Task: estimate the transition-state theory on optB88-vdW//r2SCAN+rVV10 result for the reaction Ge2H6 → GeH2(GeH3)* + H* (opening one of the surface's Si-Si bonds) on H-passivated Si(110) with a single H bonded to every outermost Si atom (1.25 nm² cell, gas at 10 Pa) (remark: r2SCAN+rVV10 missed its lab check on sticking probabilities; a higher saddle may lie on the way; other bonds change too; the product can fall back, so it assumes a further step that takes 1 s).
Answer: base-10 logarithm of the per-site net rate in s⁻¹ at 150 °C, assuming no competing reactions -23.2, base-10 logarithm of the per-site net rate in s⁻¹ at 250 °C, assuming no competing reactions -18.8, base-10 logarithm of the per-site net rate in s⁻¹ at 350 °C, assuming no competing reactions -17.2 and base-10 logarithm of the per-site net rate in s⁻¹ at 450 °C, assuming no competing reactions -16.5

Q: What does transition-state theory on optB88-vdW//r2SCAN+rVV10 give for the reaction O-[C3H9Si]* + Al(iBu)3 → O-Al(iBu)2* + [C3H9Si]iBu (Al(iBu)3 = triisobutylaluminium) at a full inhibitor layer of (dimethylamino)trimethylsilane (bound by SiMe3(NMe2) + H* → SiC3H9* + C2H7N; 2.8 per nm²) on a-SiO2 with a surface OH coverage of 4.1 per nm² (1.45 nm² cell, gas at 10 Pa) (remark: not checked against measurements; from a constrained structure, not a true saddle; one patch of a glass that a learned potential made; the slab has a lower form; with estimated vibrations)?
A: The base-10 logarithm of the per-site net rate in s⁻¹ at 150 °C, assuming no competing reactions is -19.2, the base-10 logarithm of the per-site net rate in s⁻¹ at 250 °C, assuming no competing reactions is -16.3 and the base-10 logarithm of the per-site net rate in s⁻¹ at 350 °C, assuming no competing reactions is -14.3.

Task: estimate the transition-state theory on r2SCAN+rVV10 result for the reaction RuCp2 → Ru(C5H5)* + C5H5* (RuCp2 = bis(cyclopentadienyl)ruthenium) on Si0.5Ge0.5(100)-(2×1) with the dangling bond of each dimer atom saturated by one H (1.22 nm² cell, gas at 10 Pa) (remark: this method missed its lab check on sticking probabilities; a lower path may exist; one random arrangement of the alloy; other bonds change too; the product can fall back, so it assumes a further step that takes 1 s; the saddle covers only part of the step; with estimated vibrations).
Answer: base-10 logarithm of the per-site net rate in s⁻¹ at 150 °C, assuming no competing reactions -31.0, base-10 logarithm of the per-site net rate in s⁻¹ at 250 °C, assuming no competing reactions -27.4, base-10 logarithm of the per-site net rate in s⁻¹ at 350 °C, assuming no competing reactions -25.0 and base-10 logarithm of the per-site net rate in s⁻¹ at 450 °C, assuming no competing reactions -23.3

Q: What does transition-state theory on r2SCAN+rVV10 give for the reaction O-H* + Hf(NMe2)4 → O-Hf(NMe2)3* + HNMe2 (Hf(NMe2)4 = tetrakis(dimethylamido)hafnium) at a full inhibitor layer of isopropanol (bound by iPrOH + OH* → C3H7O* + H2O; 5.0 per nm²) on a-HfO2 with a surface OH coverage of 6.7 per nm² (1.19 nm² cell, gas at 10 Pa) (remark: not checked against measurements; from a constrained structure, not a true saddle; one patch of a glass that a learned potential made; the final products' energy is unknown; with estimated vibrations)?
A: The base-10 logarithm of the per-site net rate in s⁻¹ at 150 °C, assuming no competing reactions is -47.3, the base-10 logarithm of the per-site net rate in s⁻¹ at 250 °C, assuming no competing reactions is -39.3 and the base-10 logarithm of the per-site net rate in s⁻¹ at 350 °C, assuming no competing reactions is -33.9.

Q: What does transition-state theory on rev-vdW-DF2//r2SCAN+rVV10 give for the reaction HfCp2Cl2 → Hf(C5H5)2Cl* + Cl* (HfCp2Cl2 = dichlorobis(cyclopentadienyl)hafnium) on model ruthenium native oxide, disordered RuO2 on Ru(0001), OH density 3.8 per nm² (1.57 nm² cell, gas at 10 Pa) (remark: this method missed its lab check on sticking probabilities; includes a rearrangement of the surface; its electronic state is in doubt; no saddle was found; one patch of a glass that a learned potential made; the product can fall back, so it assumes a further step that takes 1 s)?
A: The base-10 logarithm of the per-site net rate in s⁻¹ at 150 °C, assuming no competing reactions is -0.3, the base-10 logarithm of the per-site net rate in s⁻¹ at 250 °C, assuming no competing reactions is -3.1, the base-10 logarithm of the per-site net rate in s⁻¹ at 350 °C, assuming no competing reactions is -4.9 and the base-10 logarithm of the per-site net rate in s⁻¹ at 450 °C, assuming no competing reactions is -6.2.

Task: estimate the transition-state theory on optB88-vdW//r2SCAN+rVV10 result for the reaction MoOCl4 → MoCl4* + O* on bare TiC(100) (1.21 nm² cell, gas at 10 Pa) (remark: r2SCAN+rVV10 missed its lab check on sticking probabilities; with estimated vibrations).
Answer: base-10 logarithm of the per-site net rate in s⁻¹ at 150 °C, assuming no competing reactions -7.4, base-10 logarithm of the per-site net rate in s⁻¹ at 250 °C, assuming no competing reactions -3.5, base-10 logarithm of the per-site net rate in s⁻¹ at 350 °C, assuming no competing reactions -0.9 and base-10 logarithm of the per-site net rate in s⁻¹ at 450 °C, assuming no competing reactions 1.0

Q: What does transition-state theory on r2SCAN+rVV10 give for the reaction Mo(MeCp)(CO)2(NO) → Mo(MeCp)(CO)(NO)* + CO (Mo(MeCp)(CO)2(NO) = dicarbonyl(methylcyclopentadienyl)(nitrosyl)molybdenum) on amorphous MoO3 with 4.1 OH/nm² (model of the native oxide on Mo) (1.46 nm² cell, gas at 10 Pa) (remark: this method missed its lab check on sticking probabilities; an upper limit; from a constrained structure, not a true saddle; one patch of a glass that a learned potential made; other bonds change too; with estimated vibrations)?
A: The base-10 logarithm of the per-site net rate in s⁻¹ at 150 °C, assuming no competing reactions is 1.7, the base-10 logarithm of the per-site net rate in s⁻¹ at 250 °C, assuming no competing reactions is 0.9, the base-10 logarithm of the per-site net rate in s⁻¹ at 350 °C, assuming no competing reactions is 0.4 and the base-10 logarithm of the per-site net rate in s⁻¹ at 450 °C, assuming no competing reactions is 0.0.

Task: estimate the transition-state theory on r2SCAN+rVV10 result for the reaction MoF6 → MoF5* + F* on pristine NiAl(110) (0.92 nm² cell, gas at 10 Pa) (remark: this method missed its lab check on sticking probabilities; a higher saddle may lie on the way; a lower path may exist; other bonds change too; the adsorbed molecule has a nearly broken bond).
Answer: base-10 logarithm of the per-site net rate in s⁻¹ at 150 °C, assuming no competing reactions 4.2, base-10 logarithm of the per-site net rate in s⁻¹ at 250 °C, assuming no competing reactions 4.2, base-10 logarithm of the per-site net rate in s⁻¹ at 350 °C, assuming no competing reactions 4.1 and base-10 logarithm of the per-site net rate in s⁻¹ at 450 °C, assuming no competing reactions 4.0

Task: estimate the transition-state theory on rev-vdW-DF2//r2SCAN+rVV10 result for the reaction N-H* + RuCp2 → N-Ru(C5H5)* + CpH (RuCp2 = bis(cyclopentadienyl)ruthenium) on β-Si3N4(0001) with 6.0 Si-H/nm² and 6.0 NH/nm² (1.50 nm² cell, gas at 10 Pa) (remark: this method missed its lab check on sticking probabilities; other bonds change too; with estimated vibrations).
Answer: base-10 logarithm of the per-site net rate in s⁻¹ at 150 °C, assuming no competing reactions -28.9, base-10 logarithm of the per-site net rate in s⁻¹ at 250 °C, assuming no competing reactions -23.4, base-10 logarithm of the per-site net rate in s⁻¹ at 350 °C, assuming no competing reactions -19.6 and base-10 logarithm of the per-site net rate in s⁻¹ at 450 °C, assuming no competing reactions -16.9

Q: What does transition-state theory on optB88-vdW//r2SCAN+rVV10 give for the reaction HfCl4 → HfCl3* + Cl* at a full inhibitor layer of 1-octanethiol (bound by OctSH → C8H17S* + ½ H2; 5.7 per nm²), less one molecule per cell, on clean (0001) surface of ruthenium (1.57 nm² cell, gas at 10 Pa) (remark: not checked against measurements; from a constrained structure, not a true saddle; the reference layer relaxed to a lower form; the top may be a constrained point on the way into the layer; with estimated vibrations)?
A: The base-10 logarithm of the per-site net rate in s⁻¹ at 150 °C, assuming no competing reactions is -13.2, the base-10 logarithm of the per-site net rate in s⁻¹ at 250 °C, assuming no competing reactions is -10.8 and the base-10 logarithm of the per-site net rate in s⁻¹ at 350 °C, assuming no competing reactions is -9.1.

Q: What does transition-state theory on optB88-vdW//r2SCAN+rVV10 give for the reaction Co(CO)3(NO) → Co(CO)3* + NO* at a full inhibitor layer of butanethiol (bound by BuSH → C4H9S* + ½ H2; 6.1 per nm²), less one molecule per cell, on clean (111) surface of copper (1.48 nm² cell, gas at 10 Pa) (remark: not checked against measurements; a higher saddle may lie on the way; no saddle was found; the product can fall back, so it assumes a further step that takes 1 s; the products lie above the transition state; with estimated vibrations)?
A: The base-10 logarithm of the per-site net rate in s⁻¹ at 150 °C, assuming no competing reactions is -27.9, the base-10 logarithm of the per-site net rate in s⁻¹ at 250 °C, assuming no competing reactions is -25.0 and the base-10 logarithm of the per-site net rate in s⁻¹ at 350 °C, assuming no competing reactions is -23.1.

Task: estimate the transition-state theory on optB88-vdW//r2SCAN+rVV10 result for the reaction MoO2(acac)* + H2 → MoHO2* + Hacac on a-Ta2O5 (4.7 OH/nm²) bearing O-MoO2(acac)* formed by O-H* + MoO2(acac)2 → O-MoO2(acac)* + Hacac (1.27 nm² cell, gas at 10 Pa) (remark: not checked against measurements; one patch of a glass that a learned potential made; the precursor's own reaction is doubtful; the reference surface relaxed to a lower form; the slab has a lower form).
Answer: base-10 logarithm of the per-site net rate in s⁻¹ at 150 °C, assuming no competing reactions -14.0, base-10 logarithm of the per-site net rate in s⁻¹ at 250 °C, assuming no competing reactions -10.1, base-10 logarithm of the per-site net rate in s⁻¹ at 350 °C, assuming no competing reactions -7.8 and base-10 logarithm of the per-site net rate in s⁻¹ at 450 °C, assuming no competing reactions -6.3